Formula  Space group  System  Method  Remark  γ_surf [J/m^2]  experiment
NbWO4  I-4m2  (100) facet, 8.0 Å slab  optB86b-vdW  doubtful: it includes the strain energy of another functional's geometry  1.65  -
titanium monosulfide (TiS)  P-6m2  (11-20) facet, 11.3 Å slab  PET-OMat-S (machine-learned potential)  -  1.43  -
Nb2AsP  Imm2  (010) facet, 8.4 Å slab  PET-OMat-S (machine-learned potential)  -  2.37  -
LiSrSbS3  P21/c  (010) facet, 12.4 Å slab  PET-OMat-S (machine-learned potential)  -  0.60  -
CaZnF4  Cmmm  (010) surface, 14.1 Å film  PET-MAD-S 1.6 (machine-learned potential)  -  0.56  -
marcasite-type copper diselenide  -  (010) facet, 15.3 Å slab  DFT-PBEsol  -  0.29  -
Zr2O2STe  P21  (100) surface, 5.8 Å film  DFT (LDA)  -  1.00  -
MgCd3O4  Amm2  (010) surface, 13.0 Å film  PET-MAD-S 1.6+D3(BJ) (machine-learned potential)  -  1.04  -
alpha-cristobalite germanium dioxide  P41212  (001) facet, 7.2 Å slab  DFT-PBEsol  -  1.60  -
BaSiN2  Cmce  (001) facet, 11.3 Å slab  SevenNet-0 (machine-learned potential)  -  1.10  -
IrNiSi2  Pmn21  (100) facet, 3.5 Å slab  DFT-PBE  -  1.79  -
Ti2TaW3  P3m1  (11-20) facet, 6.7 Å slab  DFT-PBEsol  -  2.83  -
Nb2V2CN3  Imm2  (100) facet, 5.7 Å slab  DFT-PBEsol  -  3.12  -
InAlAs2  P-3m1  (10-10) facet, 10.0 Å slab  DFT (LDA)  doubtful: it includes the strain energy of another functional's geometry  0.81  -
Hg2In  I4/mmm  (100) surface, 9.2 Å film  optB88-vdW  doubtful: it includes the strain energy of another functional's geometry  0.39  -
hexagonal zinc selenide  -  (10-10) facet, 7.0 Å slab  CHGNet 0.3.0 (machine-learned potential)  -  0.27  ZnSe (F-43m): surface energy 0.6 J/m² ((110) face, fracture energy, fracture experiments)
SnSiO4  Cmmm  (010) facet, 9.7 Å slab  DFT-PBEsol  -  1.35  -
TiNbSi4  Pmma  (100) facet, 5.4 Å slab  DFT-r2SCAN  doubtful: it includes the strain energy of another functional's geometry  1.63  -
GaBNSb  R3m  (11-20) facet, 7.0 Å slab  DFT-PBEsol  -  0.50  -
niobium pentoxide (Nb2O5)  Pmmn  (010) facet, 6.4 Å slab  MACE-MPA-0+D3(BJ) (machine-learned potential)  -  0.91  -
copper indium oxide (CuInO2)  P3m1  (11-20) facet, 3.4 Å slab  DFT-PBEsol  -  0.55  -
In4AlP3As2  R3m  (11-20) surface, 6.2 Å film  DFT-PBE  doubtful: it includes the strain energy of another functional's geometry  0.57  -
hexagonal YPdAl  P-62m  (10-10) surface, 6.2 Å film  DFT-PBE  -  1.34  -
Cd2PCl  P3m1  (11-20) surface, 6.5 Å film  DFT-PBEsol  -  0.27  -
zinc-blende GaP  F-43m  (110) surface, 13.6 Å film  rSCAN  doubtful: it includes the strain energy of another functional's geometry  0.91  surface energy 1.9 J/m² (zinc-blende, (110) face)
trigonal tellurium  P3221  (0001) facet, 9.9 Å slab  DFT-PBEsol  doubtful: it includes the strain energy of another functional's geometry  0.35  -
tetragonal Nb4N3  -  (100) facet, 4.4 Å slab  PET-OMat-S (machine-learned potential)  -  1.39  -
rocksalt zinc oxide  -  (001) facet, 4.3 Å slab  rigid-ion Morse (force field)  -  0.99  -
HfMoN2  P-6m2  (11-20) facet, 5.4 Å slab  PET-OMat-S (machine-learned potential)  -  1.30  -
Cd3In  R-3m  (10-10) facet, 4.8 Å slab  DFT-PBEsol  -  0.70  -
MnP-type chromium phosphide  -  (010) facet, 4.5 Å slab  MACE-MPA-0 (machine-learned potential)  -  1.91  -
In2AlAs2Sb  Imm2  (100) facet, 8.5 Å slab  WC  doubtful: it includes the strain energy of another functional's geometry  0.55  -